Relaxed structures from a DFT study of these cases, among others:
- a bilayer of GaSe-type GaInSe2 (Se-In-Ga-Se from the bottom) on GaSe-type GaInSe2 (Se-Ga-In-Se from the bottom) in AbbA BaaB stacking; sites lettered from the bottom, anions in capitals
- a bilayer of GaSe-type GaInSe2 (Se-In-Ga-Se from the bottom) on GaSe-type GaInSe2 (Se-Ga-In-Se from the bottom) in AbbA CbbC stacking; sites lettered from the bottom, anions in capitals
- a bilayer of GaSe-type GaInSe2 (Se-In-Ga-Se from the bottom) on GaSe-type GaInSe2 (Se-Ga-In-Se from the bottom) midway between AbbA BaaB and AbbA CbbC stacking; sites lettered from the bottom, anions in capitals
- a bilayer of GaSe-type GaInSe2 (Se-In-Ga-Se from the bottom) on GaSe-type GaInSe2 (Se-Ga-In-Se from the bottom) in AbbA AccA stacking; sites lettered from the bottom, anions in capitals
- a bilayer of GaSe-type GaInSe2 (Se-In-Ga-Se from the bottom) on GaSe-type GaInSe2 (Se-Ga-In-Se from the bottom) sliding from AbbA BaaB to AbbA CbbC stacking; sites lettered from the bottom, anions in capitals
- a bilayer of GaSe-type GaInSe2 (Se-In-Ga-Se from the bottom) on GaSe-type GaInSe2 (Se-Ga-In-Se from the bottom) with its upper layer shifted 1/6 of the cell's long diagonal from AbbA AccA stacking; sites lettered from the bottom, anions in capitals
- a bilayer of GaSe-type GaInSe2 (Se-In-Ga-Se from the bottom) on GaSe-type GaInSe2 (Se-Ga-In-Se from the bottom) with its upper layer shifted 5/12 of the cell's long diagonal from AbbA AccA stacking; sites lettered from the bottom, anions in capitals
- a bilayer of GaSe-type GaInSe2 (Se-In-Ga-Se from the bottom) on GaSe-type GaInSe2 (Se-Ga-In-Se from the bottom) with its upper layer shifted 7/12 of the cell's long diagonal from AbbA AccA stacking; sites lettered from the bottom, anions in capitals

They can include metastable forms, forms that only their symmetry keeps from distorting, and reference structures, such as a clean host or a free molecule. Many lattices were held, and may come from another functional.

A free-standing sheet (2 Ga, 2 In and 4 Se atoms), relaxed in r2SCAN+rVV10:
8
Lattice="3.3537 -1.9363 0 3.3537 1.9363 0 0 0 28" pbc="T T F"
Se 0 0 6.994
Ga 2.236 0 8.111
In 2.236 0 10.725
Se 0 0 12.076
Se 0 0 15.924
In 4.472 0 17.275
Ga 4.472 0 19.889
Se 0 0 21.006

A free-standing sheet (2 Ga, 2 In and 4 Se atoms), relaxed in r2SCAN+rVV10 with the layers' lateral shift held:
8
Lattice="3.3537 -1.9363 0 3.3537 1.9363 0 0 0 28" pbc="T T F"
Se 0.014 0 7.134
Ga 2.249 0 8.251
In 2.224 0 10.865
Se 6.692 0 12.216
Se 1.134 0 15.784
In 5.601 0 17.135
Ga 5.576 0 19.749
Se 1.104 0 20.866

A free-standing sheet (2 Ga, 2 In and 4 Se atoms), relaxed in r2SCAN+rVV10:
8
Lattice="3.3537 -1.9363 0 3.3537 1.9363 0 0 0 28" pbc="T T F"
Se 0 0 7.313
Ga 2.236 0 8.43
In 2.236 0 11.044
Se 0 0 12.394
Se 2.236 0 15.606
In 0 0 16.956
Ga 0 0 19.57
Se 2.236 0 20.687

A free-standing sheet (2 Ga, 2 In and 4 Se atoms), relaxed in r2SCAN+rVV10 with the layers' lateral shift held:
8
Lattice="3.3537 -1.9363 0 3.3537 1.9363 0 0 0 28" pbc="T T F"
Se 6.697 0 7.285
Ga 2.225 0 8.402
In 2.246 0 11.017
Se 0.011 0 12.367
Se 2.784 0 15.633
In 0.549 0 16.983
Ga 0.57 0 19.598
Se 2.805 0 20.715

A free-standing sheet (2 Ga, 2 In and 4 Se atoms), relaxed in r2SCAN+rVV10 with the layers' lateral shift held:
8
Lattice="3.3537 -1.9363 0 3.3537 1.9363 0 0 0 28" pbc="T T F"
Se 6.705 0 7.261
Ga 2.233 0 8.378
In 2.239 0 10.992
Se 0.002 0 12.342
Se 3.352 0 15.658
In 1.114 0 17.008
Ga 1.121 0 19.622
Se 3.356 0 20.739

A free-standing sheet (2 Ga, 2 In and 4 Se atoms), relaxed in r2SCAN+rVV10 with the layers' lateral shift held:
8
Lattice="3.3537 -1.9363 0 3.3537 1.9363 0 0 0 28" pbc="T T F"
Se 0.004 0 7.288
Ga 2.239 0 8.405
In 2.234 0 11.02
Se 6.702 0 12.37
Se 3.918 0 15.63
In 1.679 0 16.98
Ga 1.673 0 19.595
Se 3.909 0 20.712

A free-standing sheet (2 Ga, 2 In and 4 Se atoms), relaxed in r2SCAN+rVV10:
8
Lattice="3.3537 -1.9363 0 3.3537 1.9363 0 0 0 28" pbc="T T F"
Se 0 0 7.323
Ga 2.236 0 8.44
In 2.236 0 11.055
Se 0 0 12.404
Se 4.472 0 15.596
In 2.236 0 16.945
Ga 2.236 0 19.56
Se 4.472 0 20.677

A free-standing sheet (2 Ga, 2 In and 4 Se atoms), relaxed in r2SCAN+rVV10 with the layers' lateral shift held:
8
Lattice="3.3537 -1.9363 0 3.3537 1.9363 0 0 0 28" pbc="T T F"
Se 6.69 0 7.136
Ga 2.217 0 8.253
In 2.252 0 10.867
Se 0.021 0 12.218
Se 5.569 0 15.782
In 3.338 0 17.133
Ga 3.373 0 19.747
Se 5.607 0 20.864

A free-standing sheet (2 Ga, 2 In and 4 Se atoms), relaxed in rev-vdW-DF2:
8
Lattice="3.3812 -1.9522 0 3.3812 1.9522 0 0 0 28" pbc="T T F"
Se 0 0 6.99
Ga 2.254 0 8.128
In 2.254 0 10.759
Se 0 0 12.128
Se 0 0 15.872
In 4.508 0 17.241
Ga 4.508 0 19.872
Se 0 0 21.01

A free-standing sheet (2 Ga, 2 In and 4 Se atoms), relaxed in rev-vdW-DF2 with the layers' lateral shift held:
8
Lattice="3.3812 -1.9522 0 3.3812 1.9522 0 0 0 28" pbc="T T F"
Se 0.018 0 7.125
Ga 2.271 0 8.262
In 2.239 0 10.895
Se 6.743 0 12.264
Se 1.147 0 15.736
In 5.651 0 17.105
Ga 5.618 0 19.738
Se 1.109 0 20.875

A free-standing sheet (2 Ga, 2 In and 4 Se atoms), relaxed in rev-vdW-DF2:
8
Lattice="3.3812 -1.9522 0 3.3812 1.9522 0 0 0 28" pbc="T T F"
Se 0 0 7.302
Ga 2.254 0 8.44
In 2.254 0 11.072
Se 0 0 12.441
Se 2.254 0 15.559
In 0 0 16.928
Ga 0 0 19.56
Se 2.254 0 20.698

A free-standing sheet (2 Ga, 2 In and 4 Se atoms), relaxed in rev-vdW-DF2 with the layers' lateral shift held:
8
Lattice="3.3812 -1.9522 0 3.3812 1.9522 0 0 0 28" pbc="T T F"
Se 6.754 0 7.278
Ga 2.246 0 8.415
In 2.262 0 11.048
Se 0.008 0 12.417
Se 2.809 0 15.583
In 0.556 0 16.952
Ga 0.572 0 19.585
Se 2.826 0 20.722

A free-standing sheet (2 Ga, 2 In and 4 Se atoms), relaxed in rev-vdW-DF2 with the layers' lateral shift held:
8
Lattice="3.3812 -1.9522 0 3.3812 1.9522 0 0 0 28" pbc="T T F"
Se 6.76 0 7.26
Ga 2.252 0 8.397
In 2.257 0 11.03
Se 0.001 0 12.399
Se 3.38 0 15.601
In 1.124 0 16.97
Ga 1.129 0 19.603
Se 3.383 0 20.74

A free-standing sheet (2 Ga, 2 In and 4 Se atoms), relaxed in rev-vdW-DF2 with the layers' lateral shift held:
8
Lattice="3.3812 -1.9522 0 3.3812 1.9522 0 0 0 28" pbc="T T F"
Se 0.006 0 7.294
Ga 2.26 0 8.431
In 2.25 0 11.064
Se 6.755 0 12.433
Se 3.952 0 15.567
In 1.695 0 16.936
Ga 1.685 0 19.569
Se 3.939 0 20.706

A free-standing sheet (2 Ga, 2 In and 4 Se atoms), relaxed in rev-vdW-DF2:
8
Lattice="3.3812 -1.9522 0 3.3812 1.9522 0 0 0 28" pbc="T T F"
Se 0 0 7.336
Ga 2.254 0 8.474
In 2.254 0 11.106
Se 0 0 12.475
Se 4.508 0 15.525
In 2.254 0 16.894
Ga 2.254 0 19.526
Se 4.508 0 20.664

A free-standing sheet (2 Ga, 2 In and 4 Se atoms), relaxed in rev-vdW-DF2 with the layers' lateral shift held:
8
Lattice="3.3812 -1.9522 0 3.3812 1.9522 0 0 0 28" pbc="T T F"
Se 6.747 0 7.125
Ga 2.239 0 8.263
In 2.267 0 10.895
Se 0.018 0 12.264
Se 5.617 0 15.736
In 3.369 0 17.105
Ga 3.396 0 19.737
Se 5.651 0 20.875

A free-standing sheet (2 Ga, 2 In and 4 Se atoms), relaxed in optB86b-vdW:
8
Lattice="3.3714 -1.9465 0 3.3714 1.9465 0 0 0 28" pbc="T T F"
Se 0 0 6.99
Ga 2.248 0 8.131
In 2.248 0 10.757
Se 0 0 12.131
Se 0 0 15.869
In 4.495 0 17.243
Ga 4.495 0 19.869
Se 0 0 21.01

A free-standing sheet (2 Ga, 2 In and 4 Se atoms), relaxed in optB86b-vdW with the layers' lateral shift held:
8
Lattice="3.3714 -1.9465 0 3.3714 1.9465 0 0 0 28" pbc="T T F"
Se 0.018 0 7.128
Ga 2.266 0 8.269
In 2.232 0 10.896
Se 6.722 0 12.27
Se 1.145 0 15.73
In 5.635 0 17.104
Ga 5.601 0 19.731
Se 1.105 0 20.872

A free-standing sheet (2 Ga, 2 In and 4 Se atoms), relaxed in optB86b-vdW:
8
Lattice="3.3714 -1.9465 0 3.3714 1.9465 0 0 0 28" pbc="T T F"
Se 0 0 7.299
Ga 2.248 0 8.44
In 2.248 0 11.067
Se 0 0 12.441
Se 2.248 0 15.559
In 0 0 16.933
Ga 0 0 19.56
Se 2.248 0 20.701

A free-standing sheet (2 Ga, 2 In and 4 Se atoms), relaxed in optB86b-vdW with the layers' lateral shift held:
8
Lattice="3.3714 -1.9465 0 3.3714 1.9465 0 0 0 28" pbc="T T F"
Se 6.734 0 7.279
Ga 2.239 0 8.419
In 2.256 0 11.046
Se 0.009 0 12.42
Se 2.801 0 15.58
In 0.554 0 16.954
Ga 0.571 0 19.581
Se 2.818 0 20.721

A free-standing sheet (2 Ga, 2 In and 4 Se atoms), relaxed in optB86b-vdW with the layers' lateral shift held:
8
Lattice="3.3714 -1.9465 0 3.3714 1.9465 0 0 0 28" pbc="T T F"
Se 6.741 0 7.256
Ga 2.245 0 8.397
In 2.251 0 11.024
Se 0.001 0 12.398
Se 3.37 0 15.602
In 1.121 0 16.976
Ga 1.126 0 19.603
Se 3.374 0 20.744

A free-standing sheet (2 Ga, 2 In and 4 Se atoms), relaxed in optB86b-vdW with the layers' lateral shift held:
8
Lattice="3.3714 -1.9465 0 3.3714 1.9465 0 0 0 28" pbc="T T F"
Se 0.006 0 7.29
Ga 2.253 0 8.43
In 2.243 0 11.057
Se 6.735 0 12.431
Se 3.941 0 15.569
In 1.69 0 16.943
Ga 1.68 0 19.57
Se 3.927 0 20.71

A free-standing sheet (2 Ga, 2 In and 4 Se atoms), relaxed in optB86b-vdW:
8
Lattice="3.3714 -1.9465 0 3.3714 1.9465 0 0 0 28" pbc="T T F"
Se 0 0 7.329
Ga 2.248 0 8.469
In 2.248 0 11.096
Se 0 0 12.47
Se 4.495 0 15.53
In 2.248 0 16.904
Ga 2.248 0 19.531
Se 4.495 0 20.671

A free-standing sheet (2 Ga, 2 In and 4 Se atoms), relaxed in optB86b-vdW with the layers' lateral shift held:
8
Lattice="3.3714 -1.9465 0 3.3714 1.9465 0 0 0 28" pbc="T T F"
Se 6.727 0 7.128
Ga 2.231 0 8.268
In 2.261 0 10.895
Se 0.019 0 12.269
Se 5.6 0 15.731
In 3.358 0 17.105
Ga 3.388 0 19.732
Se 5.635 0 20.872

A free-standing sheet (2 Ga, 2 In and 4 Se atoms), relaxed in LDA:
8
Lattice="3.3107 -1.9114 0 3.3107 1.9114 0 0 0 28" pbc="T T F"
Se 0 0 7.107
Ga 2.207 0 8.227
In 2.207 0 10.804
Se 0 0 12.16
Se 0 0 15.84
In 4.414 0 17.196
Ga 4.414 0 19.773
Se 0 0 20.893

A free-standing sheet (2 Ga, 2 In and 4 Se atoms), relaxed in LDA with the layers' lateral shift held:
8
Lattice="3.3107 -1.9114 0 3.3107 1.9114 0 0 0 28" pbc="T T F"
Se 0.011 0 7.247
Ga 2.218 0 8.367
In 2.197 0 10.945
Se 6.609 0 12.301
Se 1.116 0 15.699
In 5.528 0 17.055
Ga 5.507 0 19.633
Se 1.092 0 20.753

A free-standing sheet (2 Ga, 2 In and 4 Se atoms), relaxed in LDA:
8
Lattice="3.3107 -1.9114 0 3.3107 1.9114 0 0 0 28" pbc="T T F"
Se 0 0 7.449
Ga 2.207 0 8.569
In 2.207 0 11.147
Se 0 0 12.504
Se 2.207 0 15.496
In 0 0 16.853
Ga 0 0 19.431
Se 2.207 0 20.551

A free-standing sheet (2 Ga, 2 In and 4 Se atoms), relaxed in LDA with the layers' lateral shift held:
8
Lattice="3.3107 -1.9114 0 3.3107 1.9114 0 0 0 28" pbc="T T F"
Se 6.613 0 7.421
Ga 2.199 0 8.541
In 2.215 0 11.119
Se 0.008 0 12.475
Se 2.75 0 15.525
In 0.544 0 16.881
Ga 0.56 0 19.459
Se 2.767 0 20.579

A free-standing sheet (2 Ga, 2 In and 4 Se atoms), relaxed in LDA with the layers' lateral shift held:
8
Lattice="3.3107 -1.9114 0 3.3107 1.9114 0 0 0 28" pbc="T T F"
Se 6.618 0 7.395
Ga 2.204 0 8.515
In 2.211 0 11.093
Se 0.003 0 12.45
Se 3.308 0 15.55
In 1.099 0 16.907
Ga 1.107 0 19.485
Se 3.314 0 20.605

A free-standing sheet (2 Ga, 2 In and 4 Se atoms), relaxed in LDA with the layers' lateral shift held:
8
Lattice="3.3107 -1.9114 0 3.3107 1.9114 0 0 0 28" pbc="T T F"
Se 0.004 0 7.438
Ga 2.212 0 8.559
In 2.204 0 11.136
Se 6.615 0 12.492
Se 3.869 0 15.508
In 1.658 0 16.864
Ga 1.651 0 19.441
Se 3.858 0 20.562

A free-standing sheet (2 Ga, 2 In and 4 Se atoms), relaxed in LDA:
8
Lattice="3.3107 -1.9114 0 3.3107 1.9114 0 0 0 28" pbc="T T F"
Se 0 0 7.481
Ga 2.207 0 8.602
In 2.207 0 11.18
Se 0 0 12.536
Se 4.414 0 15.464
In 2.207 0 16.82
Ga 2.207 0 19.398
Se 4.414 0 20.519

A free-standing sheet (2 Ga, 2 In and 4 Se atoms), relaxed in LDA with the layers' lateral shift held:
8
Lattice="3.3107 -1.9114 0 3.3107 1.9114 0 0 0 28" pbc="T T F"
Se 6.613 0 7.246
Ga 2.199 0 8.366
In 2.214 0 10.943
Se 0.01 0 12.3
Se 5.507 0 15.7
In 3.304 0 17.057
Ga 3.319 0 19.634
Se 5.527 0 20.754

A free-standing sheet (2 Ga, 2 In and 4 Se atoms), relaxed in r2SCAN+rVV10 with the layers' lateral shift held:
8
Lattice="3.3537 -1.9363 0 3.3537 1.9363 0 0 0 28" pbc="T T F"
Se 3.355 1.919 7.21
Ga 2.238 -0.017 8.327
In 2.235 0.015 10.941
Se 3.352 -1.916 12.292
Se 3.356 0.464 15.708
In 1.119 0.469 17.059
Ga 1.116 0.502 19.673
Se 3.352 0.502 20.79
